Simulation summary

Calculations on the reaction Zr(CH3O)(MeCp)(CH3)* → Zr(CH3O)(CH3)* + (MeCp)* on Al-terminated D023-ZrAl3(110) with rev-vdW-DF2 (remark: the barrier may be too low, as DFT didn't follow the whole path; a much lower path may exist) yield a Zr-C distance in the transition state (breaking bond) of 3.15 Å, a magnitude of the transition state's imaginary frequency (rigid slab) of 18 cm-1, a net Bader charge on the adsorbate in the transition state of -1.02 e and a zero-point correction to the forward barrier of -0.08 eV.